DFT results

At the DFT-PBEsol level, CoV (Pm-3m, cubic) (+0.5% uniaxial deformation along [110]) shows a magnetic moment per atom of 0.91 μB per atom.

At the DFT-HSE06 level, NiNa2Mn2O6 (R3) shows a magnetic moment per atom of 0.18 μB per atom.

According to DFT-HSE06, Y<sub>6</sub>OsO<sub>12</sub> (R-3, rhombohedral) has a magnetic moment per atom of 0.11 μB per atom.

At the rev-vdW-DF2 level, MoVPt<sub>2</sub>S<sub>8</sub> (P2, monoclinic) (same cell size and shape as MoVPt<sub>2</sub>Se<sub>8</sub>) shows a magnetic moment per atom of 0.08 μB per atom.

According to DFT-PBEsol, Rh2Co (C2/m) (+1.5% uniaxial strain along [010], other dimensions held) (remark: doubtful) has a magnetic moment per atom of 0.82 μB per atom.

According to DFT (LDA), FeTlO3 (R-3) (+0.75% shear strain between [1-100] and [11-20]) has a magnetic moment per atom of 0.00 μB per atom.

According to DFT (LDA), CoPtAg2Al4 (P4mm, No. 99) has a magnetic moment per atom of 0.03 μB per atom.

According to LDA+SOC, CaBe2Ge2-type UCo<sub>2</sub>P<sub>2</sub> has a magnetic moment per atom of 0.20 μB per atom.